formula; symmetry; theory; shear modulus [GPa]; Young's modulus [GPa]
Hf4C3; C2/m; r2SCAN meta-GGA; 145; 347
BiScS2; R-3m; r2SCAN+rVV10; 21; 57